Calculated properties

Formula & Space group & System & Functional & Remark & Valence band maximum below the vacuum level [eV] \\
\hline
Al2AsBi(110) surface & I-42d & d_slab = 10.6 Å & TPSS & - & 4.80 \\
FrScSe2(11-20) surface & P63/mmc & d_slab = 6.0 Å & r²SCAN & - & 3.89 \\
Mo4S5Se2Te & Pm & sheet, 3 layers & HSE06+D3 & doubtful & 4.60 \\
In2Ga3PSb4(11-20) surface & R3m & d_slab = 8.7 Å & HSE & - & 5.05 \\